Calculated properties

compound & symmetry & system & functional & remark & result \\
\hline
ordered Mg0.75Cd0.25Te & P-43m & antimony incorporated on the tellurium sublattice, ordered alloy & DD-RSH-CAM & this method missed its lab check & highest stable charge 3 e; lowest stable charge -1 e \\
orthorhombic tantalum(V) nitride & - & vanadium incorporated on the tantalum sublattice, 8f position, CN = 6 (N), average neighbour distance 2.09 Å & DD-RSH-CAM & this method missed its lab check & highest stable charge 4 e; lowest stable charge -2 e \\
InAl3As4 & P-43m & W on Al's site, an ordered alloy & r2SCAN with HSE06 band edges & a further charge may be stable; a charge may not be stable & highest stable charge 2 e \\
ordered Ga0.75Al0.25P & P-43m & calcium incorporated on the aluminum sublattice, ordered alloy & hybrid DFT (HSE06) & a further charge may be stable; not checked against measurements & highest stable charge 0.00 e; lowest stable charge -1 e \\
tetragonal germanium dioxide & - & manganese incorporated on the germanium sublattice & DD-RSH-CAM & this method missed its lab check & highest stable charge 1 e; lowest stable charge -1 e \\
cubic ceria & - & erbium incorporated on the cerium sublattice & r2SCAN with HSE06 band edges & a further charge may be stable; this method missed its lab check & highest stable charge 2 e; lowest stable charge -1 e \\
ordered Hf0.5Zr0.5O2 & Cmmm & lithium at an interstitial site & DD-RSH-CAM & the carriers may be the host's own; a lower state may be missing; a further charge may be stable; this method missed its lab check & highest stable charge 1 e; lowest stable charge 0.00 e \\
GaAlSb2 & P-4m2 & Se on Sb's site, an ordered alloy & r2SCAN+rVV10 with HSE06 band edges & this method missed its lab check & highest stable charge 1 e; lowest stable charge 0.00 e \\
zinc-blende cadmium telluride & - & phosphorus incorporated on the tellurium sublattice & hybrid DFT (HSE06) & not checked against measurements & highest stable charge 0.00 e; lowest stable charge -1 e \\
MgAl2O4 spinel & Fd-3m & interstitial Co & DD-RSH-CAM & a lower state may be missing; the carriers may be the host's own; a charge may not be stable; this method missed its lab check & highest stable charge 4 e \\
CuAu-ordered Ga0.5Al0.5As & P-4m2 & rhenium incorporated on the gallium sublattice, ordered alloy & DD-RSH-CAM & a charge may not be stable & highest stable charge 2 e \\
zinc-blende ZnSe & F-43m & carbon incorporated on the zinc sublattice & DD-RSH-CAM & - & highest stable charge 2 e; lowest stable charge -2 e \\
Si2CN4 (silicon carbodiimide nitride) & Aea2 & bromine incorporated on the nitrogen sublattice, Wyckoff 8b site, 1-fold coordinated by C, mean neighbour distance 1.21 Å & DD-RSH-CAM & a further charge may be stable & highest stable charge 2 e; lowest stable charge 0.00 e \\
Aurivillius-phase strontium bismuth tantalate & Cmc2_1 & boron incorporated on the strontium sublattice & hybrid DFT (HSE06) & this method missed its lab check & highest stable charge 1 e; lowest stable charge 0.00 e \\
orthorhombic antimony selenide & - & chromium at an interstitial site & hybrid DFT (HSE06) & a lower state may be missing; a further charge may be stable; this method missed its lab check & highest stable charge 3 e \\
MgZn3Se4 & P-43m & interstitial Ru, an ordered alloy & hybrid DFT (HSE06) & a lower state may be missing; this method missed its lab check & highest stable charge 2 e; lowest stable charge 0.00 e \\
YAG garnet & - & rhodium incorporated on the aluminum sublattice, 16a site, CN = 6 (O), d_avg = 1.92 Å & hybrid DFT (HSE06) & - & highest stable charge 2 e; lowest stable charge -2 e \\
2H-molybdenum ditelluride & - & lithium incorporated on the molybdenum sublattice & DD-RSH-CAM & - & highest stable charge 0.00 e \\
ordered Mg0.125Zn0.875Se & F-43m & iron at an interstitial site, ordered alloy & r2SCAN with HSE06 band edges & a lower state may be missing; a further charge may be stable; a charge may not be stable & highest stable charge 3 e \\
2H-molybdenum diselenide & - & chromium at an interstitial site & hybrid DFT (HSE06) & a lower state may be missing; a charge may not be stable; this method missed its lab check & highest stable charge 2 e \\
Al7 B1 N8 & Cm & tantalum at an interstitial site, ordered alloy & r2SCAN with HSE06 band edges & a lower state may be missing; a further charge may be stable & highest stable charge 5 e \\
InAl7N8 & Cm & Ir on In's site, an ordered alloy & DD-RSH-CAM & - & highest stable charge 2 e; lowest stable charge -2 e \\
ordered Ga0.875Al0.125As & F-43m & phosphorus at an interstitial site, ordered alloy & hybrid DFT (HSE06) & a lower state may be missing; this method missed its lab check & highest stable charge 1 e; lowest stable charge -1 e \\
ordered Sc0.125Al0.875N & Cm & silicon at an interstitial site, ordered alloy & DD-RSH-CAM & a lower state may be missing; the guest may have taken a host atom's site; this method missed its lab check & highest stable charge 4 e \\